Computed values

Formula, Symmetry, Functional, Calculated energy band gap [eV]
KGaPH, P3m1, DFT-HSE06, 2.77